Ba3SrY8Cu4O20 in Pm
functional: HSE06
largest magnitude of the magnetisation integrated over one Cu-centred atomic sphere: 0.71 μB